{"formula": "WNbO4", "sg": "Cmmm", "xc": "PBEsol", "bulk modulus B [GPa]": 277}
{"formula": "Sc2AlN3 (scandium aluminum nitride)", "sg": "P-3m1, no. 164", "case": "under uniaxial strain of +2% in the [1-100] direction", "xc": "PBEsol", "V/N [A^3/atom]": 10.4}